DFT results

formula  symmetry  method  remark  E_form [eV/atom]  observed
BaCu3Si  No. 160  r²SCAN+SOC  -  -0.11  -
LiLaAg2P2  No. 164  MACE-MPA-0 (machine-learned potential)  -  -0.72  -
HfTi2Rh2NiAl3  Amm2  MACE-MPA-0 (machine-learned potential)  -  -0.75  -
ZrTaFeAl3  R3m  AM05  -  -0.38  -
VFePt2  P4/mmm  PBEsol  doubtful  -0.43  -
TiAuGa  No. 216  MS2  -  -0.43  -
Zr2AgAuZn2  No. 187  SOGGA  -  -0.36  -
HfFe4Au  No. 216  r2SCAN  -  -0.15  -
CsHSe  No. 11  LDA  doubtful: it includes the strain energy of another functional's geometry  -0.73  CsHSe (Pm-3m): formation enthalpy -36.7 kcal/mol (298 K)
ordered GeS0.2Se0.6Te0.2  No. 160  LDA  doubtful: it includes the strain energy of another functional's geometry  -0.18  -
LaY3Ag4Te8  P1  optB88-vdW  doubtful: it includes the strain energy of another functional's geometry  -0.96  -
TaWMo2P4  No. 42  r²SCAN+SOC  -  -0.70  -
Zn3Te2O  No. 36  r²SCAN+rVV10  -  -0.79  -
Hf2SnN  No. 160  r²SCAN+D3(BJ)  -  -1.15  -
TaNbWRu3  No. 6  PET-OMat-S (machine-learned potential)  -  -0.14  -
AgHg2AlSe3S  No. 8  PET-OMat-S+D3(BJ) (machine-learned potential)  -  -0.39  -
CaBi2TiO6  No. 146  r²SCAN+D3(BJ)-ATM  -  -2.34  -
Cs2SnF3Br  No. 107  r2SCAN  -  -2.49  -
strontium monoaluminate  No. 40  MS1  -  -3.21  SrAl2O4 (P21): formation enthalpy -2338.9 kJ/mol (298 K)
TaZr2TiN4  No. 25  PBEsol  -  -1.69  -
Fr2MoAgBr6  No. 225  PBEsol  -  -1.10  -
ordered Ba0.25Sr0.75HgIn  No. 6  r2SCAN  -  -0.59  -
CuAgBr2Cl2  No. 5  LDA  not the ground state; doubtful  -0.61  -
AgAlSe2  P42/m  PBEsol  -  -0.50  -
SrPt3Si2  No. 191  PET-MAD-S 1.6 (machine-learned potential)  -  -0.93  -
Sc3Ru2Au  No. 123  HSE06  -  -0.85  -
ordered K0.5Na0.5LiSe  No. 99  r2SCAN  -  -1.38  -
Pd2AuCu2  No. 12  HSE06  -  -0.18  -
PdCuSb2  No. 164  SevenNet-l3i5 (machine-learned potential)  -  -0.25  -
PbMgSeTe  No. 160  PET-MAD-S 1.6 (machine-learned potential)  -  -0.88  -
Zr2CoAl8  No. 123  r2SCAN  -  -0.51  -
InFeVBr6  No. 149  optB86b-vdW  not the ground state; doubtful: it includes the strain energy of another functional's geometry  -0.90  -